First-principles data

PET-OMat-S (machine-learned potential) predicts that a (101)-oriented Zr5Ru4Ni surface [#123] (9.5 Å thick) has a surface energy of 2.14 J m-2.

MACE-MPA-0 (machine-learned potential) predicts that a neutral As vacancy (site 2 of 3) in Al8P2As3Sb3 [Cm] (32-atom cell, from the pure elements) has an energy of formation of 3.31 eV.